{"compound": "Ni3Cu", "space_group": "Cmmm", "method": "DFT (PBEsol)", "net magnetization [μB/atom]": 0.34}